Calculated properties

1. gas-phase dissociation (CH2SiCl2)2 → C2H4Cl3Si2 (SMILES Cl[Si]1C[Si](Cl)(Cl)C1) + Cl, parent molecule: 1,1,3,3-tetrachloro-1,3-disilacyclobutane: B2GP-PLYP-D3(BJ)//ωB97X-D3(BJ) (remark: not checked against measurements) bond dissociation energy at 0 K 4.70 eV
2. reaction TaCl4(OAc)(g) → TaCl3(OAc)(g) + Cl(g): r²SCAN-D4//ωB97X-D3(BJ) (remark: not checked against measurements) bond dissociation energy at 0 K 4.04 eV
3. gas-phase dissociation Ga(tBu)3 → Ga(tBu)2 + tBu: r²SCAN-D4//ωB97X-D3(BJ) (remark: not checked against measurements) bond dissociation energy at 0 K 2.19 eV
4. gas-phase dissociation Nb(NtBu)F → NbF + NtBu: PBE0-D3(BJ)//ωB97X-D3(BJ) (remark: not checked against measurements) bond dissociation energy at 0 K 5.20 eV
5. reaction RhHCl(g) → RhH(g) + Cl(g): B2GP-PLYP-D3(BJ)//ωB97X-D3(BJ) (remark: not checked against measurements) bond dissociation energy at 0 K 3.16 eV
6. the gas-phase dissociation BHMeCl → BHMe + Cl: r²SCAN-D4//ωB97X-D3(BJ) (remark: not checked against measurements) bond dissociation energy at 0 K 5.24 eV
7. the gas-phase dissociation RhOI → RhI + O: PBE0-D3(BJ)//ωB97X-D3(BJ) (remark: not checked against measurements) bond dissociation energy at 0 K 3.64 eV
8. gas-phase dissociation RhCp(NMe3) → Rh(NMe3) + Cp: PBE0-D3(BJ)//ωB97X-D3(BJ) (remark: not checked against measurements) bond dissociation energy at 0 K 3.45 eV